Compound	Space group	Case	Theory	Remark	Conduction band minimum below the vacuum level [eV]
Ag3 Au1 Se2	R32, rhombohedral	(10$\bar{1}$0) face, 4.2 Å slab	DFT-LDA	-	4.17
In8 S3 Se3 Te2	Cm, monoclinic	nanosheet, thickness 1 layer	rVV10	doubtful	4.60
F12 Ni1 Ta2	P$\bar{1}$, triclinic	nanosheet, 2-layer slab	r2SCAN+rVV10	-	5.01
I6 In1 Y1	C2, monoclinic	nanosheet, 3-layer slab	r²SCAN	-	4.62
In1 Sb1 Se1	-	nanosheet	r2SCAN+rVV10	doubtful	3.78
Cd4 Na1 P3	R$\bar{3}$m, rhombohedral	(11$\bar{2}$0) face, 6.5 Å slab	TM	-	4.55
Pb3 Se1 Sn2 Te4	I4/mmm, tetragonal	(110) face, 12.6 Å slab	GGA-PBEsol	-	3.78
Rb4KF5	I4/m	(110) surface, 12.4 Å film	rev-vdW-DF2	-	1.25